{"compound": "regular Al-O bond near the a-HfO2/a-Al2O3 interface", "system": "0.3 Å into the amorphous Al2O3 from interface 2, total charge 0, reaction: among the atoms of Al-O + H2, a step that breaks H-H and forms Hf-H, Hf-H and O-H", "method": "r2SCAN+rVV10", "remark": "one path at one site in one model; a more direct path may be much lower; not checked against measurements", "energy of the transition state relative to the neutral site alone and H2 in the gas [eV]": 1.88}
{"compound": "CH3CHCH adsorbate on Mo(321)", "method": "r2SCAN+rVV10//rev-vdW-DF2", "remark": "the same calculation in rev-vdW-DF2 missed its lab check; some starts fell apart, so it may be short-lived", "formation energy (against CH4(g) and H2(g)) [eV]": 1.44}
{"compound": "rock salt GaN with Mg on 12.5% of the cation sites and Ti on 12.5% of the cation sites", "system": "stress-free, one quasi-random Ga36Mg6Ti6N48 cell", "method": "r2SCAN", "remark": "not checked against measurements", "lattice constant a [Å]": 4.239}
{"compound": "N on O's site in amorphous In-Ga-Zn oxide (In:Ga:Zn = 2:1:1)", "system": "at an O site originally bonded to In at 2.02 Å, In at 2.06 Å, In at 2.12 Å", "method": "r2SCAN", "remark": "a learned potential made the glass; not checked against measurements, and a related check on crystals missed; one site in one model", "transition level above valence band (+1/-1) [eV]": 0.75}
{"compound": "gas-phase reaction BiI → Bi + I", "method": "a collision-limit estimate on CCSD(T)//PBE0-D3(BJ)", "remark": "not checked against measurements; spin-orbit coupling is treated only roughly", "log10 of an upper bound on the high-pressure rate constant in s⁻¹ (200 °C)": -6.3, "log10 of an upper bound on the high-pressure rate constant in s⁻¹ (300 °C)": -2.7, "log10 of an upper bound on the high-pressure rate constant in s⁻¹ (400 °C)": -0.1}
{"compound": "Ta2C", "space_group": "P-3m1", "system": "neutral Ta vacancy, rich limits set by the pure elements or spontaneous vacancies, ignoring other compounds", "method": "RPBE on r2SCAN geometries", "remark": "not checked against measurements", "formation energy (Ta-rich) [eV]": 5.16, "formation energy (C-rich) [eV]": 4.17}
{"compound": "zinc-blende GeSi", "space_group": "F-43m", "system": "Y on Ge's site", "method": "r2SCAN", "distance from the Y atom to its nearest neighbour, Si (charge 0) [Å]": 2.72, "displacement of the Y atom from the lattice site (charge 0) [Å]": 1.09, "distance from the Y atom to its nearest neighbour, Si (charge -1) [Å]": 2.73, "displacement of the Y atom from the lattice site (charge -1) [Å]": 1.07}
{"compound": "TiSnSb (titanium tin antimonide)", "space_group": "Fddd", "system": "crystal structure from r²SCAN, cell edges a, b, c in order of increasing length", "method": "PBEsol + Boltzmann transport with a constant mean free path", "remark": "the same calculation in r2SCAN missed its lab check; the mean Hall coefficient's sign depends on the scattering that is assumed", "ordinary weak-field Hall coefficient at 295 K (negative if electron-like) (field along a) [×10⁻¹⁰ m³/C]": 3.83, "ordinary weak-field Hall coefficient at 295 K (negative if electron-like) (field along b) [×10⁻¹⁰ m³/C]": -3.02, "ordinary weak-field Hall coefficient at 295 K (negative if electron-like) (field along c) [×10⁻¹⁰ m³/C]": 2.49, "ordinary weak-field Hall coefficient at 295 K (negative if electron-like) (averaged over directions) [×10⁻¹⁰ m³/C]": 1.10}
{"compound": "amorphous Si2N2O (1.7 NH2/nm², 3.4 OH/nm², 3.4 NH/nm²)", "system": "reaction O-H* + MoCl5 → O-MoCl4* + HCl, 1.18 nm² supercell", "method": "rev-vdW-DF2//r2SCAN+rVV10", "remark": "r2SCAN+rVV10 missed its lab check on barriers; includes a surface proton's move; its edge-sharing tetrahedra may be unusually reactive; one patch of a glass that a learned potential made; the products lie above the transition state; the saddle may be that of another motion; the slab has a lower form", "activation barrier (from the adsorbed state) [eV]": 0.54}
{"compound": "(101) surface of α-cristobalite SiO2 with 4.9 Q³ silanols/nm²", "system": "band of the bend of CH bonded to two C and Hf (the 2nd highest in wavenumber of 6 such; one mode per cell) at the reacting site after the step O-Hf(C5H5)(NMe2)2* → O-HfH(C5H5)(NMe2)* + MeN=CH2 (earlier: HfCp(NMe2)3 binds at O-H and loses NMe2 as HNMe2), cell area 1.6 nm²", "method": "r2SCAN+rVV10", "remark": "not checked against measurements; the product may have lower forms", "infrared intensity (per cell, field normal to the surface) [km/mol]": 0.1}
{"compound": "sublimation In2(C6H12NO)2(Me)4(s) → In2(C6H12NO)2(Me)4(g) (C6H12NO has SMILES CC([O-])=NC(C)(C)C)", "system": "molecular crystal, space group P-1, hypothetical packing copied from the Al analogue", "method": "r2SCAN+rVV10//rev-vdW-DF2", "remark": "the same calculation in rev-vdW-DF2 missed its lab check on differences between like compounds", "static sublimation energy (no vibrations) [kJ/mol]": 127.6, "sublimation enthalpy at 298 K [kJ/mol]": 120.5}
{"compound": "antipolar orthorhombic (Pbca) Hf0.5Zr0.5O2 doped with 3.12 cat.% Mg, charge-compensated by oxygen vacancies on 1.56% of the O sites", "system": "epitaxially strained to the (001) plane of the polar phase at 0% biaxial strain, in its own lowest-energy orientation, single Zr16Hf15MgO63 SQS", "method": "r2SCAN+rVV10", "volume per cation site [Å³]": 33.44, "mean in-plane stress (positive if tensile) [GPa]": 1.6}
{"compound": "polar orthorhombic Hf0.5Zr0.5O2 (space group 29) with a cation-site Ti fraction of 6.25%", "system": "one Hf15Zr15Ti2O64 quasi-random supercell as a single-domain (001) film, equibiaxial strain of -2%, Voigt axes set with 1 on the long axis and 3 on the polarization vector counted from the fluorite structure", "method": "LDA", "remark": "not checked against measurements", "piezoelectric constant e33 [C/m²]": -0.99, "piezoelectric constant e31 [C/m²]": -0.81, "piezoelectric constant e32 [C/m²]": -1.71, "piezoelectric constant e15 [C/m²]": -0.04, "piezoelectric constant e24 [C/m²]": 0.95}
{"compound": "anatase TiO2 supercell of 8 formula units with 1 Ba substituting for Ti and 2 F for O", "system": "most stable of the configurations tested, unstressed", "method": "PBEsol", "remark": "the same calculation in r2SCAN+rVV10 missed its lab check; the rutile cell is partly reconstructed; these methods wrongly put other TiO2 phases below rutile", "energy relative to the rutile phase [meV per formula unit]": -144.4}
{"compound": "bare W(110) versus amorphous Si3N4 with 4.3 NH2 and 4.3 NH per nm²", "system": "initial uptake of bis(ethylbenzene)molybdenum after the inhibitor acetic acid (100 Pa; a layer with a one-molecule gap in each cell wherever it stays), precursor at 10 Pa", "method": "transition-state theory on optB88-vdW//r2SCAN+rVV10 (no better than guessing on published processes)", "remark": "r2SCAN+rVV10 missed its lab check on sticking probabilities; first steps on ideal surfaces, not a film's selectivity; one patch of a glass that a learned potential made; the limits are for a further step that takes 1 s or no time; the slab has a lower form; this approach missed its lab check on selectivity; uptake on Si3N4 is rough; uptake on W(110) is rough", "lower limit of log10 of the uptake rate on W(110) over that on Si3N4 (150 °C)": -21.3, "upper limit of log10 of the uptake rate on W(110) over that on Si3N4 (150 °C)": -7.5}
{"compound": "amorphous InGaZnO4 (cooled at 3 K/ps)", "system": "O atom (neighbours Ga at 1.95 Å (which has 5 O), Zn at 2.00 Å (5 O), In at 2.15 Å (5 O), In at 2.37 Å (6 O)), defect-free, quenched sample 1, 1 eV broadening, energy scale calibrated to ZnO's measured peak", "method": "LAK with a full core hole on r2SCAN geometries", "remark": "such values missed their lab check; a learned potential made the glass", "onset of the O K-edge absorption (where the cross-section reaches 0.25 Mb) [eV]": 531.85, "centroid of the O K-edge absorption (over 528 to 548 eV) [eV]": 538.56, "peak energy of the O K-edge absorption (1st of 2 peaks) [eV]": 534.4, "peak energy of the O K-edge absorption (2nd of 2 peaks) [eV]": 539.2}